Computed values

## intermetallic ScLa$_{2}$ (C2/c, No. 15)
GGA-PBEsol results
Sc-site bond length averaged over the 12 nearest neighbours: 3.508 angstrom